Calculated properties

[harmonic transition-state theory on optB88-vdW//rev-vdW-DF2] SiF3I* → SiF2I* + F* on the Si/Ti-terminated C54-TiSi2(131) surface (lattice parameters a < b < c) (remark: the same calculation in rev-vdW-DF2 missed its lab check on barriers; DFT didn't follow the whole path): log10(kf/s⁻¹) at 200 °C = 7.7, log10(kf/s⁻¹) at 300 °C = 8.5, log10(kf/s⁻¹) at 400 °C = 9.0, log₁₀(k_−1/s⁻¹), reverse step, per site with θ = 1 for each reacting adsorbate, T = 300 °C = -8.3, log10 of the reaction probability per incident gas molecule at 300 °C = -0.2
[ωB97M-V/SMD//B3LYP-D4 with no outer waters] [Au(NH3)4]3+ cation in aqueous media, sq. planar, 2S + 1 = 1: Wiberg index of the gold–ammine bond = 0.43
[r²SCAN+rVV10//rev-vdW-DF2] AlCl3 adsorbed on the Ir (111) facet (remark: the same calculation in rev-vdW-DF2 missed its lab check): surface binding energy of the adsorbate, Eb (negative if bound) = -2.46 eV, formation energy, ΔE_form, using solid Al, HCl gas and H2 gas as references = -5.59 eV
[r²SCAN+rVV10] Ti-doped m-ZrO2 (P21/c), 6.25 cat% Ti, Zr30Ti2O64 SQS supercell, one configuration, matched to the polar phase's (001) plane at -2% biaxial strain, own lowest-energy orientation: effective coordination number (ECN) of Ti = 5.8, mean bond length of titanium atoms = 2.000 Å, effective coordination number (ECN) of Zr = 6.7, mean bond length of zirconium atoms = 2.122 Å, effective coordination number (ECN) of O = 3.4, mean bond length of oxygen atoms = 2.113 Å
[r²SCAN+rVV10] Al(111)/w-Al0.67Sc0.33N(0001)/Al(111) capacitor in short circuit, 8 cation planes thick, ordered alloy with zigzag chains of the rarer cation, fcc Al strained to fit the film, abrupt single-domain model, with 1/3 H added for each outermost cation at its top interface, polarized away from the top interface (remark: not checked against measurements; an electrode reconstructed): out-of-plane polarization change ΔPz from the layered hexagonal phase to the film-center structure at zero field = 107.6 μC cm⁻², D-field in the middle of the film = 108.1 μC cm⁻², out-of-plane strain at the film centre with respect to bulk constrained to the same in-plane lattice = 0.1 %
[PBEsol ΔSCF on r²SCAN+rVV10 geometries] clean W(110), S atom (bonded to 4 W of the surface) of reacted H2S (split into S (on W) and 2 × H (on W)), θ = 0.88 nm⁻² (remark: not checked against measurements; other products may be lower): S 2p3/2 binding energy shift relative to S bonded to 2 H in gas-phase H2S, with the work function of the adsorbate-free surface added = -3.26 eV
[CCSD(T)//ωB97X-D3(BJ)] the gas-phase dissociative electron attachment e⁻ + MoOS2 → MoOS + S⁻ (remark: not checked against measurements; some of this molecule's thresholds have a large triples correction): 0 K thermochemical limit for the reaction = 2.26 eV
[transition-state theory on rev-vdW-DF2//r²SCAN+rVV10] clean Mo(110), reaction C4H9S* + H2O → BuSH + OH* at a full inhibitor layer of butanethiol (bound by BuSH → C4H9S* + ½ H2; 5.9 per nm²), lateral cell area 1.54 nm², under 10 Pa of gas (remark: r2SCAN+rVV10 missed its lab check on layers' densities and losses; a higher saddle may lie on the way): log10(k_−1/s⁻¹) for the reverse step at 250 °C = 11.9, lg of the reactive collision probability at the surface at 250 °C = -11.9
[r²SCAN+rVV10] Ru(EtCp)2 adsorbed on bare Ti(0001), associative (non-dissociative) adsorption at 0.84 nm⁻² (remark: this method missed its lab check; partly dissociated, with a bond stretched by over 18%; may include a change of the slab's magnetic state; the slab's magnetism is unchecked; the slab's magnetism is probably much exaggerated; at best metastable, as a reacted form is lower in r2SCAN+rVV10): adsorption energy, negative when adsorption is favourable = -3.88 eV
[r²SCAN] amorphous In-Ga-O with In:Ga = 1:2, O atom (bonded to 1 In and 3 Ga; 3.70 Å from the defect) at an O vacancy holding one H (charge +1; as H on metal; the missing O was bonded to 1 In and 2 Ga; nearest metals Ga at 1.9 Å, Ga at 2.0 Å, In at 2.3 Å, In at 3.3 Å and Ga at 3.5 Å) (remark: not checked against measurements; a learned potential made the glass; without the cell's charged background, about 0.2 eV higher per unit of positive charge; with the core hole its sign may differ): initial-state O 1s binding energy relative to the average for oxygen in the defect-free film = -0.10 eV, initial-state chemical shift of the O 1s XPS binding energy from the same atom's defect-free value = 0.04 eV
[r²SCAN+rVV10] fluorinated monoclinic HfO2(-111) surface (18.3 F/nm²), surface F atom (bonded to Hf, and to Hf of the adsorbate; 0.1 Å below the adsorbate-free surface's top heavy atom) beside intact adsorbed HfCl4, θ = 0.76 nm⁻² (remark: the surface is metastable, as it has a lower form; partly dissociated, with a bond stretched by over 18%; a bond of the surface opens): F–Hf bond length = 2.11 Å, length of the F-Hf bond to the adsorbed species = 2.11 Å
[HSE06 on r²SCAN+rVV10 geometries] nickel-doped Hf0.5Zr0.5O2, antipolar orthorhombic phase (Pbca), 9.38% of cation sites doped, 4.69% of oxygen sites vacant as compensation, zero pressure, one Zr15Hf14Ni3O61 SQS (remark: not checked against measurements; an electronic state is unsure): offset of the highest occupied level from that of the polar Pca2_1 phase, aligned at the anions = -0.25 eV, E_CBM − E_CBM(polar Pca21 phase), aligned at the anions = -0.30 eV
[ωB97M-V without VV10//ωB97X-D3(BJ)] gaseous Ru(dmpd), name: (2,4-dimethylpentadienyl)ruthenium: permanent electric dipole moment = 1.79 D
[PBEsol] Si(100)-(2×1), with one H on each dimer atom, band of the bend of SiH bonded to three Si (2 modes per cell) at the reacting site after the step Si-H* + MoO2Cl2 → Si-MoO2Cl* + HCl, 1.2 nm² cell (remark: not checked against measurements; the product may have lower forms): IR band intensity per simulation cell (electric field along the surface normal) = 0.4 km/mol
[PBEsol] lanthanum rhodium silicide (LaRh2Si2) (I4/mmm), crystal structure from r2SCAN: product of bulk resistivity and electron mean free path for current along a, with constant mean free path = 19.1 ×10⁻¹⁶ Ω m², ρ₀λ product along c (constant mean free path approximation) = 10.9 ×10⁻¹⁶ Ω m², product of bulk resistivity and electron mean free path ρ0λ (constant λ, conductivity averaged over directions) = 15.3 ×10⁻¹⁶ Ω m²
[HSE06 on r²SCAN+rVV10 geometries] Sc-substituted m-phase Hf0.5Zr0.5O2 (P21/c) with a Sc cation fraction of 6.25% and a compensating O-vacancy fraction of 1.56%, Hf15Zr15Sc2O63 SQS supercell, one configuration, matched to the polar phase's (111) plane at 0% biaxial strain, own lowest-energy orientation (remark: not checked against measurements; the monoclinic phase is strongly distorted): energy relative to the polar orthorhombic Pca2_1 film = 13.0 meV per formula unit
[HSE06] molybdenite (molybdenum disulfide) (P63/mmc), (O_S–W_Mo) defect complex, 2H phase, experimental lattice parameters, 0 charge state, Cs symmetry: O-W bond distance at the defect site = 2.030 Å
[r²SCAN+rVV10//rev-vdW-DF2] Rh(acac)(cod) adsorbed on Rh(211) precovered with 11.2 H per nm², 1.78 nm² cell, acac: acetylacetonate, cod: 1,5-cyclooctadiene (remark: the same calculation in rev-vdW-DF2 missed its lab check on clean surfaces; the slab's lower magnetic state isn't used): surface binding energy of the adsorbate, Eb (negative if bound) = -2.73 eV, coverage-induced change in adsorption energy from the clean surface (positive if weaker) = 0.89 eV
[scalar-relativistic MP2] isolated H⁰–Hf⁰ atom pair, lowest state found, classical two-body scattering using the repulsive portion of V(R), COM collision energy (remark: not checked against measurements): momentum-transport cross section for collisions at 100 eV = 1.16 Å², momentum-transport cross section for collisions at 300 eV = 0.567 Å², momentum-transport cross section for collisions at 1000 eV = 0.221 Å², momentum-transport cross section for collisions at 3000 eV = 0.0820 Å²
[optB88-vdW//rev-vdW-DF2] adsorbed layer of N atoms on Al-terminated Al3Ta(110), 1.4 nm² surface supercell (remark: not checked against measurements; the surface itself rearranges; at best metastable in rev-vdW-DF2; lies above a mixture of thinner and denser layers in rev-vdW-DF2; may be far too high, as forms that rebuild the surface were set aside): average formation energy per adsorbate with respect to N2 gas, 8.6 adsorbates/nm² = -1.00 eV, average formation energy per adsorbate with respect to N2 gas, 10.8 adsorbates/nm² = -0.99 eV
[RPBE + defect scattering theory] niobium trialuminide (I4/mmm), point defect Ti_Nb, TiAl3 prototype, Pearson symbol tI8 (remark: not checked against measurements; only the initial slope, as a whole at.% may add far less; may not be converged with the cell's size): direction-averaged residual resistivity per atomic percent in the dilute limit = 76.4 μΩ cm per at.%
[ωB97M-V/SMD//B3LYP-D4] the aqueous cleavage of the Al-Sb bond of Al(OH)2(H2O)-SbH2 (a cluster model of AlSb) by H3PO4, 3 further explicit waters, etchant at 1 mol/L, a path on which the metal first binds the new group (remark: this method missed its lab check; the change with temperature is unreliable; the metal has fewer neighbors than in many solids, so may react far more easily than its film; the metal may hold too few waters; ωB97M-V's barriers on metals are below measured ones): effective activation Gibbs energy at 80 °C (maximum rise above the lowest preceding minimum, reactants included) = 35.5 kJ/mol, lg(k/s⁻¹) per bond from Eyring theory at 80 °C and c(etchant) = 1 mol/L = 7.6, effective activation Gibbs energy at 160 °C (maximum rise above the lowest preceding minimum, reactants included) = 51.7 kJ/mol, lg(k/s⁻¹) per bond from Eyring theory at 160 °C and c(etchant) = 1 mol/L = 6.7
[r²SCAN+rVV10//rev-vdW-DF2] bond scission in CH2N* yielding CH2* + N* on Si-terminated TiSi(210) (axes chosen so that b < c < a) (remark: the same calculation in rev-vdW-DF2 missed its lab check): reaction barrier measured from the adsorbed reactant = 1.68 eV
[optB88-vdW//rev-vdW-DF2] NH2NH adsorbate on the Ru(0001) slab with a pre-existing adlayer of 1.3 Cp rings/nm², 1.59 nm² surface supercell (remark: the same calculation in rev-vdW-DF2 missed its lab check on clean surfaces): formation energy ΔEf with respect to gaseous NH3 and H2 = 0.30 eV
[r²SCAN] wurtzite Al0.75Sc0.25N alloyed with Y at 8.33% of the cation sites, (0001)-oriented film at 0% biaxial strain, single Al32Sc12Y4N48 special quasirandom structure (remark: the same calculation in r2SCAN+rVV10 missed its lab check): optical dielectric constant normal to the c-axis = 5.02, high-frequency relative permittivity ε∞ along c = 5.20
[ωB97X-D3(BJ)] the reactant complex of the gas-phase ligand exchange Ru(Me-amd)2(CO)2 + SiH2Cl2 → Ru(Me-amd)Cl(CO)2 + SiH2ClN(C(CH3)(NCH3))(CH3), singlet; Me-amd: N,N'-dimethylacetamidinate: d(Ru–N) for the bond broken by the reaction = 2.11 Å, Ru–N Mayer BO (bond cleaved in the reaction) = 0.43, d(Si–Cl) for the bond broken by the reaction = 2.20 Å, Si–Cl Mayer BO (bond cleaved in the reaction) = 0.93, Ru–Cl distance (bond formed in the reaction) = 3.52 Å, Mayer bond order (MBO) of the Ru–Cl bond created during the reaction = 0.06
[ωB97M-V//r²SCAN+rVV10] amorphous Al2O3 with 7.2 OH per nm², reaction O-H* + MoO2Cl2 → O-MoO2Cl* + HCl at a full inhibitor layer of benzenethiol (bound by PhSH + OH* → C6H5S* + H2O; 2.7 per nm²), less one molecule per cell,, 1.11 nm² cell (remark: not checked against measurements; one patch of a glass that a learned potential made; the slab has a lower form): ETS relative to the separated reactants = 0.08 eV, transition-state energy relative to the adsorbed state = 1.34 eV, E(adsorbed products) − E(separated reactants) = -0.34 eV, reaction energy to the fully separated products, referenced to the separated reactants = -0.14 eV
[rev-vdW-DF2] decomposition CHNH* → HCN* + H* over Si-terminated PtSi(011), indexed with b < a < c (remark: this method missed its lab check): reaction barrier measured from the adsorbed reactant = 1.44 eV
[r²SCAN] amorphous 4:2:3 indium-gallium-zinc oxide, O atom (bonded to 3 In; 2.69 Å from the defect) at interstitial H (charge -1; as a hydroxyl; nearest metals In at 2.6 Å, In at 2.8 Å, Zn at 2.8 Å, In at 2.9 Å and Zn at 3.0 Å) (remark: such values missed their lab check; a learned potential made the glass; it may ionize in a larger cell; metals trap two of the electrons, and in HSE06 such forms are almost never as stable as charge +1): ¹⁷O C_Q = 5.15 MHz, EFG asymmetry parameter η = 0.34
[r²SCAN+rVV10 with PBEsol's Born charges and ε∞] perovskite CaTiO3, (111) film at -2% biaxial strain, space group P21/c, pseudocubic axes a ≤ b ≤ c, single domain at 0 K and fixed strain (remark: this method missed its lab check; r2SCAN+rVV10 overestimates undoped CaTiO3's permittivity): min. principal dielectric constant (static) = 99.4, intermediate principal static dielectric constant = 182, maximum static dielectric eigenvalue ε_max = 219
[CCSD(T)//ωB97X-D3(BJ)] dissociative electron ionisation of isolated W(PH3) (products: W, PH3⁺, 2 e⁻) (remark: not checked against measurements; includes a large, rough spin-orbit shift; a ground state's spin is unsure; the neutral has a lower form): 0 K thermochemical limit for the reaction = 10.68 eV
[PBEsol on HSE06 geometries] Al2O3-covered, arsenic-terminated In0.5Ga0.5As(001), model's 3 As atoms bonded to one Al, one As, one Ga and one In in the In0.5Ga0.5As in a stack (remark: atoms' shifts narrowly missed their lab check; one small model of the interface; the alloy is an ordered stand-in): avg. initial-state As 3d CLS vs. mean BE in the In0.5Ga0.5As interior = 0.13 eV, lowest initial-state As 3d BE shift with respect to the average line position in the In0.5Ga0.5As interior = -0.04 eV, max. initial-state As 3d CLS (vs. In0.5Ga0.5As-interior average) = 0.25 eV